First-principles data

Crystal & System & Theory & Remark & Defect transition level (-1/-3) above E_V of In0.5Ga0.5As [eV] & E_c − E(-1/-3), In0.5Ga0.5As [eV] & Defect transition level (-1/-3) above E_V of InP [eV] & E_c − E(-1/-3), InP [eV] & Defect transition level (-2/-3) above E_V of In0.5Ga0.5As [eV] & E_c − E(-2/-3), In0.5Ga0.5As [eV] \\
\hline
an As vacancy near the interface of pseudomorphic In0.5Ga0.5As on InP(001) & 6.6 Å into the In0.5Ga0.5As from interface 1, at a site bonded to 2 Ga + 2 In & HSE06 & one site in one model; one charge is only metastable; the defect moves or rebonds away from this site; not converged with the cell's size; this method missed its lab check & 1.07 & -0.55 & 1.53 & -0.21 & 0.97 & -0.46 \\